First-principles data

crystal, symmetry, system, method, result
Al2O7Si2, #12, -, r²SCAN, volume per atom 10 Å3/atom
Cr2Ga, #139, -, r²SCAN, net spin moment 0.0 μ_B/atom
Al4As4HgS, #160, -, r²SCAN, volume per atom 23 Å3/atom
Ru2Te2Y7, #44, (031) facet, r²SCAN, E_surf 0.9 J/m²